Calculated properties

## bare Mo(110) slab, one impact of a neutral 25 eV Ne atom, normal incidence, impact parameters 0.87 Å to top-layer Mo and 0.84 Å to Mo at depth 2.1 Å, slab at 0 K, depth measured from the topmost host atom, positive inward
r2SCAN molecular dynamics results
remark: one trajectory, not a mean
total kinetic energy of the slab atoms after 33.5 fs: 7.58 eV
total kinetic energy of the slab atoms after 45.8 fs: 5.57 eV
total kinetic energy of the slab atoms after 51.4 fs: 5.08 eV
total kinetic energy of the slab atoms after 57 fs: 5.24 eV
total kinetic energy of the slab atoms after 68.1 fs: 4.88 eV
total kinetic energy of the slab atoms after 112.5 fs: 2.82 eV

## Si0.5Ge0.5(100)-(2×1):Cl surface with one Cl bonded to each dimer atom, one impact of a neutral 5 eV H atom, θi = 0°, b = 0.53 Å from Cl at +2.0 Å and 1.22 Å from Ge at 0 Å relative to the top, T_slab = 0 K, depth positive below the host's top atom and negative above
r2SCAN molecular dynamics results
remark: one trajectory, not a mean
total kinetic energy of the slab atoms after 11.4 fs: 0.13 eV
total kinetic energy of the slab atoms after 13.5 fs: 0.13 eV
total kinetic energy of the slab atoms after 17.7 fs: 0.13 eV
total kinetic energy of the slab atoms after 19.8 fs: 0.13 eV
total kinetic energy of the slab atoms after 21.9 fs: 0.13 eV
total kinetic energy of the slab atoms after 26.1 fs: 0.12 eV

## clean (100) surface of TiN, one impact of a neutral 25 eV Kr atom, at normal incidence, aim 0.1 Å from the highest Ti, passing 0.10 Å from Ti at depth 0.2 Å and 0.10 Å from N at depth 2.2 Å, slab at T = 0 K, depths relative to the highest host atom (positive below, negative above)
r2SCAN molecular dynamics results
remark: one trajectory, not a mean
total kinetic energy of the slab atoms after 242.8 fs: 5.16 eV
total kinetic energy of the slab atoms after 367.8 fs: 3.78 eV

## GaN(0001) with 75% of a monolayer of Cl, counted per top Ga atom, one impact of a neutral 25 eV Xe atom, incidence: normal, impact parameters: 1.42 Å (Cl, 1.8 Å above origin) and 0.16 Å (Ga, 0.1 Å below origin), slab temperature: 0 K, depth origin: topmost host atom, positive downward
r2SCAN molecular dynamics results
remark: one trajectory, not a mean
total kinetic energy of the slab atoms after 1.3 fs: 0.00 eV
total kinetic energy of the slab atoms after 11.6 fs: 0.00 eV
total kinetic energy of the slab atoms after 22.3 fs: 0.01 eV
total kinetic energy of the slab atoms after 33.1 fs: 0.27 eV
total kinetic energy of the slab atoms after 46.7 fs: 3.09 eV
total kinetic energy of the slab atoms after 62.3 fs: 5.29 eV

## fluorinated monoclinic HfO2(-111) with 18.3 F per nm², after 2.3 exchanges per nm² of O for 2 F, one impact of a neutral 25 eV Ar atom, incidence: normal, impact parameters: 1.32 Å (F, 1.0 Å above origin) and 0.56 Å (Hf, 0.5 Å below origin), slab temperature: 0 K, depth origin: topmost host atom, positive downward
r2SCAN molecular dynamics results
remark: the total energy wasn't well conserved; one trajectory, not a mean
total kinetic energy of the slab atoms after 38.1 fs: 9.04 eV
total kinetic energy of the slab atoms after 47.1 fs: 8.40 eV
total kinetic energy of the slab atoms after 56 fs: 6.74 eV
total kinetic energy of the slab atoms after 64.8 fs: 5.88 eV
total kinetic energy of the slab atoms after 73.6 fs: 5.76 eV
total kinetic energy of the slab atoms after 114.3 fs: 5.85 eV

## copper (111) after deposition of 9.1 Cl per nm² onto the bare surface, one impact of a neutral 15 eV Ar atom, incident normal to the surface, aimed at a point 0.1 Å from the highest Cu atom, on a line 1.83 Å from Cl 1.6 Å above the top and 1.97 Å from Cl 1.6 Å above the top, slab at 0 K, depths below the host's highest atom, with negative values above it
r2SCAN molecular dynamics results
remark: one trajectory, not a mean
total kinetic energy of the slab atoms after 79.5 fs: 8.77 eV
total kinetic energy of the slab atoms after 119.7 fs: 8.08 eV
total kinetic energy of the slab atoms after 159.9 fs: 6.26 eV
total kinetic energy of the slab atoms after 200.1 fs: 5.94 eV
total kinetic energy of the slab atoms after 240.3 fs: 6.40 eV
total kinetic energy of the slab atoms after 280.5 fs: 4.98 eV

## amorphous Si3N4 bearing fluorine and NH in a rearranged geometry, one impact of a neutral 5 eV O atom, θi = 0°, b = 1.77 Å from H at +0.7 Å and 1.30 Å from N at 0 Å relative to the top, T_slab = 0 K, depth positive below the host's top atom and negative above
r2SCAN molecular dynamics results
remark: the total energy wasn't well conserved; one trajectory, not a mean; a learned potential made the glass
total kinetic energy of the slab atoms after 44.6 fs: 3.31 eV
total kinetic energy of the slab atoms after 60.2 fs: 2.87 eV
total kinetic energy of the slab atoms after 86.2 fs: 3.05 eV
total kinetic energy of the slab atoms after 125.1 fs: 2.88 eV
total kinetic energy of the slab atoms after 190.5 fs: 2.65 eV
total kinetic energy of the slab atoms after 231.2 fs: 2.34 eV

## bare W(110) slab, one impact of a neutral 25 eV Xe atom, normal incidence, impact parameters 0.87 Å to top-layer W and 0.84 Å to W at depth 2.1 Å, slab at 0 K, depth measured from the topmost host atom, positive inward
r2SCAN molecular dynamics results
remark: one trajectory, not a mean
total kinetic energy of the slab atoms after 1.3 fs: 0.00 eV
total kinetic energy of the slab atoms after 11.6 fs: 0.00 eV
total kinetic energy of the slab atoms after 22.3 fs: 0.00 eV
total kinetic energy of the slab atoms after 33 fs: 0.00 eV
total kinetic energy of the slab atoms after 44.1 fs: 0.09 eV
total kinetic energy of the slab atoms after 54.8 fs: 3.48 eV

## clean (100) surface of MgO, one impact of a neutral 15 eV Ar atom, 0° incidence (along the surface normal), flight line 1.09 Å from O and 1.11 Å from Mg in the top plane, slab temperature 0 K, depth = distance below the highest host atom, negative if above
r2SCAN molecular dynamics results
remark: the total energy wasn't well conserved; one trajectory, not a mean
total kinetic energy of the slab atoms after 207.8 fs: 4.03 eV

## reconstructed F-terminated amorphous SiO2, one impact of a neutral 5 eV O atom, at normal incidence onto a 0 K slab, aimed 0.1 Å from the highest Si, flight line 0.89 Å from F (0.8 Å above the top) and 0.10 Å from Si (0.4 Å below the top), depth below the top host atom, heights above it negative
r2SCAN molecular dynamics results
remark: the total energy wasn't well conserved; one trajectory, not a mean; a learned potential made the glass
total kinetic energy of the slab atoms after 66.5 fs: 1.06 eV
total kinetic energy of the slab atoms after 92.8 fs: 2.43 eV
total kinetic energy of the slab atoms after 118.5 fs: 1.87 eV
total kinetic energy of the slab atoms after 156.3 fs: 2.33 eV
total kinetic energy of the slab atoms after 198.7 fs: 2.55 eV

## AlN(0001), with NH2 on three in four of the top Al atoms and NH3 on the rest, one impact of a neutral 25 eV Ar atom, incident along the normal, on a line that passes 0.88 Å from H 0.5 Å above the top and 0.77 Å from H 0.3 Å above the top, slab at 0 K, depths below the host's highest atom, negative above it
r2SCAN molecular dynamics results
remark: the total energy wasn't well conserved; one trajectory, not a mean
total kinetic energy of the slab atoms after 110.2 fs: 10.32 eV
total kinetic energy of the slab atoms after 138.3 fs: 12.45 eV
total kinetic energy of the slab atoms after 159.3 fs: 9.71 eV
total kinetic energy of the slab atoms after 177.6 fs: 6.72 eV
total kinetic energy of the slab atoms after 195.2 fs: 7.53 eV
total kinetic energy of the slab atoms after 235.8 fs: 8.18 eV

## Si(100)-(2×1), with one OH and one H on each dimer, and every OH on the same side of the row, after 3.4 exchanges per nm² of OH for Cl, one impact of a neutral 25 eV Ar atom, incident along the normal, on a line that passes 1.39 Å from Cl 1.9 Å above the top and 1.74 Å from Si 0.1 Å below the top, slab at 0 K, depths below the host's highest atom, negative above it
r2SCAN molecular dynamics results
remark: one trajectory, not a mean
total kinetic energy of the slab atoms after 1.2 fs: 0.00 eV
total kinetic energy of the slab atoms after 7.1 fs: 0.00 eV
total kinetic energy of the slab atoms after 13 fs: 0.01 eV
total kinetic energy of the slab atoms after 19.1 fs: 0.21 eV
total kinetic energy of the slab atoms after 25.9 fs: 2.29 eV
total kinetic energy of the slab atoms after 33.3 fs: 5.78 eV